* La2Ag2GeSi (P3m1): r²SCAN (remark: metallic, and in good metals electrons carry most of the heat) bulk modulus divided by modulus of rigidity 1.78, vl 4.42 km/s, shear wave velocity 2.50 km/s, average sound speed v_avg 2.78 km/s, Debye temperature (ΘD) 288 K, κL,min 0.63 W m⁻¹ K⁻¹